Simulation summary

With r²SCAN, we obtain for K5AuBi2 (R-3m) a calculated VBM–CBM gap of 0.74 eV.
Calculations on LaAlAs2O6 (R-3) with PBEsol yield a calculated density of 5.485 g/cm³, a mean nearest-neighbour distance of 1.891 Å, a lattice parameter a of 5.246 Å, a lattice constant c of 15.69 Å and a ⟨dNN⟩ (As site, 3-fold coordination) of 1.790 Å.